Calculated properties

crystal; space group; case; measured; method; remark; electron affinity [eV]
zinc-blende InSb(110) slab; -; 14.1 Å film; electron affinity = 4.59 eV (single crystal, (110) face, photoelectric threshold minus gap); DFT (PBE); -; 4.11
HfSSe; P3m1; sheet, 1 layer; -; DFT-LDA; doubtful; 5.16